Calculated properties

compound  symmetry  system  method  E$_{surf}$ [J/m^2]
HfIn$_{2}$  Cmmm, no. 65  (010) slab, 6.7 Å thick film  PET-OMat-S (machine-learned potential)  1.09
rubidium tin trichloride  P2$_{1}$/m, no. 11  (100) slab, 16.5 Å thick film  r2SCAN  0.13